Formula & Symmetry & Case & Functional & Remark & 300 K emission peak width (FWHM) for capture of a VBM hole by the 0 charge state [eV] \\
\hline
rhombohedral barium titanium oxide & R3m & $\mathrm{Er_{Ba}}$ & DFT-HSE06 & this method missed its lab check on levels & 0.69 \\